Simulation summary

[B3LYP-D4/C-PCM] second intermediate in the aqueous cleavage of the Si-O bond of Si(OH)3-OCH3 (a cluster model of deposited SiO2) by water, 3 further explicit waters, in pure water, associative path; at this point: adduct: interatomic distance r(Si-O) for the bond to the departing group = 2.059 Å
[RPBE//rev-vdW-DF2] SiOCH(CH2N(CH3)2)(CH3) adsorbed on Ni/Si-terminated NiSi(111) precovered with 7.8 O per nm², 1.16 nm² cell (remark: the same calculation in rev-vdW-DF2 missed its lab check on clean surfaces; the surface itself rearranges; the layer rearranges into a lower form than its reference; the search may have missed a lower arrangement of the layer): formation energy relative to CH4(g), NH3(g), H2O(g), SiH4(g) and H2(g) = 5.08 eV, ΔE_ads relative to the clean surface (positive = weaker adsorption) = 0.48 eV
[DFT-PBEsol] 3C-SiC in F-43m, interstitial lithium, in the lowest-energy configuration along its migration path (remark: not checked against measurements): ΔV_rel (q = +1, EF = EV) = 4.9 Å3, relaxation volume in charge state +1 with the Fermi level at the conduction band minimum = 4.2 Å3
[ωB97X-D3(BJ)] gaseous SiF(OEt)⁺, doublet, cation of: ethoxofluorosilicon: ZPE correction = 2.014 eV
[HSE06 on r²SCAN geometries] indium gallium oxide (amorphous, 1 In per 1 Ga), Ga atom (with a share of the trapped electrons; neighbours O at 1.88, 1.88 and 1.94 Å; nearest metal Ga at 2.58 Å; 1.59 Å from the defect) at an O vacancy (charge 0; the missing O was bonded to 1 In and 2 Ga; nearest metals Ga at 1.5 Å, Ga at 1.6 Å, In at 2.3 Å, In at 3.5 Å and Ga at 3.6 Å) (remark: such values missed their lab check; a learned potential made the glass; includes a lasting rearrangement of the glass): ⁷¹Ga C_Q = 23.4 MHz, EFG asymmetry parameter η = 0.43
[transition-state theory on PBE0-D3(BJ) on r²SCAN+rVV10 geometries] ordinary-density a-SiO2 constructed with a bond-switching algorithm, one CO2 molecule (remark: not checked against measurements; the glass is a bond-switching model; uncertain by an order of magnitude or more; a real film may be far more permeable): log10 permeability in mol/(m s Pa) at 200 °C (dilute-gas limit, median of 5 cells) = -24.7, log10 permeability in mol/(m s Pa) at 400 °C (dilute-gas limit, median of 5 cells) = -22.1, log10 permeability in mol/(m s Pa) at 900 °C (dilute-gas limit, median of 5 cells) = -19.3
[DFT (r2SCAN)] amorphous InGaZnO4 of low density (4.75 g/cm³), O atom (bonded to 2 In and 1 Ga; 3.36 Å from the defect) at an O vacancy holding one H (charge -1; as H on metal; the missing O was bonded to 2 In and 1 Ga; nearest metals Ga at 1.7 Å, In at 2.6 Å, Ga at 3.2 Å, Zn at 3.3 Å and In at 3.5 Å) (remark: such values missed their lab check; a learned potential made the glass; it may ionize in a larger cell; metals trap two of the electrons, and in HSE06 such forms are almost never as stable as charge +1; the sign means little, as η is near 1): ¹⁷O NMR quadrupolar coupling parameter C_Q = 4.15 MHz, EFG asymmetry parameter η = 0.96
[PW6B95-D3(BJ)//ωB97X-D3(BJ)] the gas-phase reaction MoOF4 + Si(OH)(OSiH3)3 → MoO(OH)F3 + SiF(OSiH3)3, second reactant: a molecular model of a lone silanol; surface modeled: silica (remark: not checked against measurements): ΔrH(298 K) = -21.7 kJ/mol
[CCSD(T)//PBE0-D3(BJ)] gas-phase reaction WCl5 + HF → WFCl4 + HCl (remark: not checked against measurements; spin-orbit coupling is treated only roughly; the barrier from the reactants' complex may be much higher): ΔH^‡ at 298 K for one step, referenced to isolated reactants = 17.6 kJ/mol
[RPBE ΔSCF on r²SCAN+rVV10 geometries] bare Mo(110), surface Mo atom (bonded to 10 Mo, and to C and W of the adsorbate; level with the adsorbate-free surface's top heavy atom) beside the adsorbed product of the step W(CO)6 → W(CO)5* + CO*, coverage 0.89 per nm² (remark: its lab check passed, but had no case like this; the product may have lower forms): molybdenum 3d5/2 electron binding energy below the Fermi level after calibration against a single experimental peak = 227.68 eV, ΔEB(Mo 3d5/2) relative to the substrate line = -0.22 eV
[r²SCAN+rVV10//rev-vdW-DF2] the reaction hfac* + N2H4* → Hhfac* + NH2NH* on Cu(111), Hhfac: hexafluoroacetylacetone (enol), hfac: hexafluoroacetylacetonate (remark: the same calculation in rev-vdW-DF2 missed its lab check; a lower minimum lies just before the saddle): activation energy Ea (reference: reactants adsorbed separately) = 0.56 eV
[vdW-DF2] SiH3Cl adsorbed on a bare TiN(100) slab, coverage 0.86 per nm², reacted: split into SiH3 (on N and Ti) and Cl (on Ti), 1 Si-Cl bond opened (remark: the same calculation in r2SCAN+rVV10 missed its lab check; other products may be lower): reactive chemisorption energy, gas-phase reference (negative = exothermic) = -1.02 eV